## NiPd3 (Cmmm), on the lattice of PtPd3
PBEsol+DMFT results
calculated band gap Eg: 0.0 eV

## Ir1 Mn1 Ni1 V1 (Pmmm)
DFT-PBEsol results
remark: doubtful
density ρ: 12.32 g/cm^3
mean nearest-neighbour distance: 2.559 angstrom
a-axis length: 3.581 angstrom
unit-cell parameter b: 3.656 angstrom
length of lattice vector c: 3.674 angstrom
mean bond length between the Ni site and its 12 nearest neighbours: 2.572 angstrom

## ordered Cd0.8Zn0.2S (I-4m2), (001) biaxial strain, ε = -2.4%
PET-MAD-S 1.6 (machine-learned potential) results
strain energy Es: 4.829 meV per atom
mean biaxial stress (tension positive): -1.365 GPa

## C1 Fe1 Ga1 La2 (P4/mmm)
PET-OMat-S (machine-learned potential) results
B0: 81 GPa

## In1 N4 Sr8 (R-3m)
PET-OMAD-S (machine-learned potential) results
lowest zone-center optical phonon frequency (negative if imaginary): 39.07 cm⁻¹

## Cl3 Sc1 (Pmmn), at the lattice parameters of YCl3
rev-vdW-DF2 results
calculated direct band gap: 2.749 eV

## Ru1 Sc4 (I4/m)
PET-OMat-S (machine-learned potential) results
formation energy: -0.3 eV per atom

## Bi3 Ge1 O7 (C2221)
DFT (r2SCAN) results
cell volume per atom: 14 Å^3/atom